[DFT (PBE)] (0001)-oriented quartz-type GeO2 surface, d_slab = 5.7 Å: electron affinity χ = 6.30 eV